Crystal  Space group  System  Theory  Remark  E_f [eV]
SnGeSi  P3m1  neutral Ge vacancy (next to 3 Ge and 1 Si), 36-atom cell, from the pure elements  PBE  -  2.5
HfTiN2  No. 187  neutral Hf monovacancy (V_{Hf}), 36-atom cell, from the pure elements  LDA  doubtful: it includes the strain energy of another functional's geometry  4.4
NaAg2  No. 227  neutral Na monovacancy (V_{Na}), 24-atom cell, Ag-rich  r2SCAN  -  0.9
Ge3Si3N8  No. 146  neutral Si monovacancy (V_{Si}), 28-atom cell, from the pure elements  MACE-MPA-0 (machine-learned potential)  -  8.7
ZnTe  P63mc  neutral Te vacancy (site 2 of 2), 32-atom cell, Te-rich  r2SCAN  doubtful: it includes the strain energy of another functional's geometry  3.3
In2GaAs2Sb  P3m1  neutral Sb-on-Ga antisite (next to 3 As and 1 Sb), 36-atom cell, from the pure elements  PBE+D3  doubtful: it includes the strain energy of another functional's geometry  1.5
NaH  No. 139  neutral interstitial H (H_{i}), under +0.5% of biaxial strain in the (001) plane, 32-atom cell, H-rich  PBE+D4  doubtful: it includes the strain energy of another functional's geometry  2.0
ε-Ag3Sn  No. 59  neutral Sn-on-Ag antisite defect (Sn_{Ag}) (site 1 of 2), 32-atom cell, Ag-rich  MACE-MPA-0 (machine-learned potential)  -  0.5
Sc6InN7  C2/m  neutral N vacancy (site 2 of 4), 28-atom cell, from the pure elements  r2SCAN  doubtful: it includes the strain energy of another functional's geometry  2.8
BiSb3Se2Te4  No. 8  neutral interstitial Te (Te_{i}), 30-atom cell, from the pure elements  PBEsol+D3  doubtful: it includes the strain energy of another functional's geometry  1.6
Ag2Cu3Se4  No. 215  neutral Cu-on-Ag antisite defect (Cu_{Ag}) (site 2 of 2), 36-atom cell, from the pure elements  PBEsol  -  -0.6
InAl2P3  No. 25  neutral Al monovacancy (V_{Al}) (site 3 of 3), 24-atom cell, from the pure elements  PBE  -  4.7
Ge5SiN8  F-43m  neutral N vacancy (next to 4 Ge), 28-atom cell, from the pure elements  PBE+D3(BJ)  doubtful: it includes the strain energy of another functional's geometry  2.4
ZnSnAs2  No. 156  neutral Sn monovacancy (V_{Sn}), 36-atom cell, from the pure elements  PBE  -  2.6
3C-SiC  F-43m  neutral Li interstitial, 32-atom cell, Si-rich  r2SCAN+D3(BJ)  doubtful: it includes the strain energy of another functional's geometry  2.4
SnCdTe2  No. 166  neutral interstitial Sn (Sn_{i}), 28-atom cell, from the pure elements  PET-OMAD-S (machine-learned potential)  -  1.5
Ge5Si  No. 156  neutral interstitial Si (Si_{i}), 24-atom cell, Si-rich  PBE  doubtful  3.1
InSb3Te6  -  neutral Te-on-Sb antisite defect (Te_{Sb}) (site 1 of 3) in a sheet, 20-atom cell, from the pure elements  MACE-MPA-0 (machine-learned potential)  -  0.7
LaYO3  No. 156  neutral Y monovacancy (V_{Y}), 30-atom cell, from the pure elements  PBE  doubtful: it includes the strain energy of another functional's geometry  13.1
ScInCS  No. 156  neutral In monovacancy (V_{In}), 36-atom cell, from the pure elements  r2SCAN  doubtful: it includes the strain energy of another functional's geometry  4.4
AlB3P2As2  No. 160  neutral Al-on-As antisite defect (Al_{As}) (4-fold site), 32-atom cell, from the pure elements  PBEsol  doubtful: it includes the strain energy of another functional's geometry  1.7
Ta2N  No. 162  neutral H in an interstitial position (H_{i}), 27-atom cell, Ta-rich  LDA  doubtful: it includes the strain energy of another functional's geometry  -0.3
PdTe  P42/m  neutral Te-on-Pd antisite (site 2 of 3), 32-atom cell, Te-rich  PBEsol  -  0.4
Ba5Si3  No. 130  neutral Si monovacancy (V_{Si}) (next to 9 Ba), 32-atom cell, Si-rich  PBEsol  -  1.5